formula	symmetry	case	functional	remark	result
α-cristobalite SiO2(101) with 4.9 single silanols per nm²	-	band of the Hf-N stretch of N bonded to two C and Hf (mixed with the rock of CH3 bonded to N; symmetric N-C stretch of CH3 bonded to N; 2 modes per cell) at the reacting site after the step Zr-O-H* + Hf(NMe2)4 → Zr-O-Hf(NMe2)3* + HNMe2 (earlier: ZrCl4 binds at O-H and loses Cl as HCl, then H2O replaces the grafted group's Cl with OH, releasing HCl (three times)), 1.6 nm² cell	r2SCAN+rVV10	such values missed their lab check in r2SCAN+rVV10; the product may have lower forms	intensity-weighted band centre (harmonic) 541 cm-1; ω_harm (D in place of H) 478 cm-1
AlN(10-10) with 1 ML NH2 atop surface Al and 1 ML H atop surface N (one per site)	-	band of the Al-N stretch of NH2 bonded to Al (one mode per cell), lateral cell size 0.9 nm²	PBEsol	-	ν̃_harm 747 cm-1
amorphous InGaZnO4 surface model (OH coverage = 6.9 nm⁻²)	-	band of the bend of OH bonded to Ga and In (mixed with the torsion of OH bonded to Si; bend of OH bonded to two Zn; the 3rd highest in wavenumber of 5 such; 2 modes per cell) at the reacting site after the step O-SiH2(NEt2)* + H2O → O-SiH2(OH)* + HNEt2 (earlier: SiH2(NEt2)2 binds at O-H and loses NEt2 as HNEt2), lateral cell size 1.2 nm²	rev-vdW-DF2	such values missed their lab check in r2SCAN+rVV10; one small patch, and a learned potential made the glass; the product may have lower forms	intensity-weighted band centre (harmonic) 857 cm-1
bare Ru(0001)	-	band of the umbrella of CH3 bonded to Ru and Si (2 modes per cell) at the reacting site before the step SiMe3* → SiMe2* + Me* (earlier: SiMe3(NMe2) dissociates at its bond to NMe2), 1.0 nm² cell	PBEsol	such values missed their lab check in r2SCAN+rVV10	intensity-weighted band centre (harmonic) 1265 cm-1
Si0.5Ge0.5(100), with OH on each dimer's Si and H on its Ge, on alternate sides of the row	-	band of the Si-O stretch of OH bonded to Si (2 modes per cell) at the reacting site after the step O-H* + MoO2Cl2 → O-MoO2Cl* + HCl, 1.2 nm² cell	r2SCAN+rVV10	one random arrangement of the alloy; the product may have lower forms	intensity-weighted band centre (harmonic) 833 cm-1; ω_harm (D in place of H) 852 cm-1
zinc-blende GaAs	F-43m	As on Ga's site next to S on As's site, charge +1, C3v symmetry, local vibrational mode: the only one, 2-fold degenerate	PBEsol at r2SCAN's lattice	-	harmonic wavenumber for a supercell of 64 lattice sites with single-k-point sampling 301 cm-1
cubic Y2O3	Ia-3	hydrogen interstitial defect complexed with a silicon-on-yttrium substitution (H_i–Si_Y), charge 0, C3 symmetry, local vibrational mode: the 3rd highest of 4, 2-fold degenerate	RPBE at r2SCAN's lattice	its lab check passed, but had no case like this; the structure may be metastable in r2SCAN	ν_harm 765 cm-1
p(2×2) asymmetric-dimer phase of bare Ge(100)	-	band of the antisymmetric C-H stretch of CH3 bonded to C (7 modes per cell) at the reacting site after the step Hf(NEtMe)4 → Hf(NEtMe)3* + NEtMe*, lateral cell size 1.3 nm²	r2SCAN+rVV10	the product may have lower forms	intensity-weighted band centre (harmonic) 3094 cm-1; anharmonic frequency (Morse estimate) 2965 cm-1; ω_harm (D in place of H) 2291 cm-1
wurtzite GaN	-	sulfur-on-nitrogen substitution complexed with a beryllium-on-gallium substitution (SN–BeGa), charge 0, Cs symmetry, local vibrational mode: the highest of 5, in a phonon gap	PBEsol at r2SCAN's lattice	its lab check passed, but had no case like this	ν_harm 452 cm-1
α-Al2O3	R-3c	Mg on Al's site next to N on O's site, charge +2, C1 symmetry, local vibrational mode: the only one	HSE06 at r2SCAN's lattice	its lab check passed, but had no case like this; may lie within the host's longitudinal optical band	ν_harm 977 cm-1
amorphous Si3N4 with 4.3 NH2/nm² and 4.3 NH/nm²	-	band of the symmetric N-C stretch of CH3 bonded to N (the lower in wavenumber of 2 such; one mode per cell) at the reacting site after the step N-H* + Hf(NMe2)4 → N-Hf(NMe2)3* + HNMe2, lateral cell size 1.2 nm²	r2SCAN+rVV10	such values missed their lab check in r2SCAN+rVV10; one small patch, and a learned potential made the glass; the product may have lower forms	ν̃_harm 894 cm-1; ω_harm (D in place of H) 797 cm-1
hydroxyl-terminated monoclinic HfO2(-111) with 2.3 terminal and 2.3 bridged OH per nm²	-	band of the Hf-O stretch of O bonded to three Hf and Mo (mixed with the Hf-O stretch of O bonded to Hf and Mo; Mo-O stretch of O bonded to three Hf and Mo; one mode per cell) at the reacting site before the step O-H* + O-MoO2Cl* → (O)2MoO2* + HCl (earlier: MoO2Cl2 binds at O-H and loses Cl as HCl), lateral cell size 1.3 nm²	r2SCAN+rVV10	such values missed their lab check in r2SCAN+rVV10; other bonds also changed, which the equation doesn't show; less sure, as it couples to atoms that were held	ν̃_harm 540 cm-1; ω_harm (D in place of H) 540 cm-1